Crystal & Symmetry & Method & B0 [GPa] \\
\hline
ordered ZnIn0.75Al0.25PTe & #160 & DFT-r2SCAN & 60 \\
Y3C4I2 & C2/m & r2SCAN+D4 & 33 \\
AgInK2P2 & #72 & r2SCAN+rVV10 & 36 \\
Tl3PO4 (trithallium phosphate) & #173 & DFT-r2SCAN & 14 \\
NaAlO2 & P63/mmc & DFT-r2SCAN & 149 \\
La3Rh9SiB5 & P-6m2 & DFT-r2SCAN & 202 \\
KLaSe2 & R-3m & r2SCAN+rVV10 & 36 \\
P4Se3 (tetraphosphorus triselenide) & #11 & r2SCAN+rVV10 & 10 \\